A surface Ta atom (bonded to 2 H and 10 Ta; level with the adsorbate-free surface's top heavy atom; one of 2 alike) beside reacted AsH3 (split into As (on Ta) and 3 × H (on Ta)) on bare Ta(110) slab (coverage 0.81 per nm²) was studied in RPBE ΔSCF on r2SCAN+rVV10 geometries (remark: its lab check passed, but had no case like this; other products may be lower), where its core-level Ta 4f7/2 binding energy (from the Fermi level, calibrated to one measured line) equals 22.00 eV and its core-level Ta 4f7/2 binding-energy shift (relative to the substrate's own line) equals 0.44 eV.